First-principles data

HSE06 run on hydrogen interstitial close to the amorphous Al₂O₃/amorphous InGa₃Zn₂O₈ interface, 2.6 Å inside a-Al₂O₃ from interface 1, coordinated by 1 O (q = +1) or 1 Al (q = -1) (remark: one site in one model; a metastable level; this method missed its lab check) finished: vertical level above valence band of amorphous InGa3Zn2O8 (charge -1 to 0) = 0.65 eV, relaxation energy after the vertical transition (charge -1 to 0) = 1.69 eV, mass-weighted displacement ΔQ between the charge states (0/-1) = 4.1 amu^½ Å
HSE06 run on oxygen vacancy (V_O) close to the interface between amorphous HfO₂ and amorphous InGa₃Zn₂O₈, site in the amorphous HfO₂ film, 4.4 Å off interface 1, CN = 3 (Hf) (remark: one site in one model; one charge is only metastable; this method missed its lab check; includes rebonding) finished: vertical level above valence band of amorphous InGa3Zn2O8 (charge 0 to +1) = 3.36 eV, relaxation energy after the vertical transition (charge 0 to +1) = 1.15 eV, mass-weighted displacement ΔQ between the charge states (+1/0) = 20.5 amu^½ Å